Calculated properties

| formula | space group | system | functional | remark | ε(0) |
|---|---|---|---|---|---|
| rhombohedral barium hexafluorostannate | R-3m | uniaxially strained by +1% along [11-20] | DFT-PBEsol | - | 10.7 |
| rhombohedral Cs4BeAs2 | R-3m | fixed Cs4BeP2 cell | r2SCAN+D3(BJ)-ATM | - | 8.0 |
| orthorhombic In4GaP5 | Imm2 | - | DFT-PBEsol | doubtful | 14.2 |
| MgY2SiN4 | I-42m | - | DFT-PBEsol | - | 12.8 |